First-principles data

When AgBC4N4 (P-43m) is calculated with MS2, the computed E<sub>g</sub> (direct) is 4.646 eV.